formula, space group, case, theory, ratio of the best axis's peak power factor with holes at 600 K by AMSET to the worst axis's at that doping, peak figure of merit with holes at 600 K for an assumed lattice, holes' deformation potential [eV], "electronic permittivity, as AMSET was given it"
BiSr4NTe, I4mm, "temperature: 600, carriers: holes, doping: 19", r2SCAN, 2.8, 0.16, 1.6, 7.2